Computed values

At the r2SCAN+rVV10 level, KCuSnCl6 in P-31c, No. 163 shows an occupation n_5p per Sn atom of 1.7, an occupation n_3p per Cl atom of 5.5 and a barycentre of the filled part of the Cl 3p band referenced to the valence band edge Ev of -4.08 eV.
According to r²SCAN, Mg2FeIrGe2 in Ibam has an occupation n_3d per Fe atom of 6.8, an occupied Fe 3d band center relative to the Fermi level of -3.01 eV, an occupation n_5d per Ir atom of 8.3, an occupied Ir 5d band center relative to the Fermi level of -3.42 eV, an occupation n_4s per Ge atom of 1.6 and an occupied Ge 4s band center relative to the Fermi level of -9.38 eV.
According to r²SCAN, SrCa2LaPd in P4/mmm, No. 123 has an occupation n_5d per La atom of 2.6, an occupied La 5d band center relative to the Fermi level of -1.26 eV, an occupation n_4f per La atom of 0.1, an occupied La 4f band center relative to the Fermi level of -2.21 eV, an occupation n_4d per Pd atom of 9.4 and an occupied Pd 4d band center relative to the Fermi level of -3.60 eV.
At the r²SCAN level, ScMgIn in P6_3/mmc, No. 194 shows an occupation n_3d per Sc atom of 1.9, an occupied Sc 3d band center relative to the Fermi level of -1.17 eV, an occupation n_5s per In atom of 1.4, an occupied In 5s band center relative to the Fermi level of -5.82 eV, an occupation n_5p per In atom of 3.3 and an occupied In 5p band center relative to the Fermi level of -2.00 eV.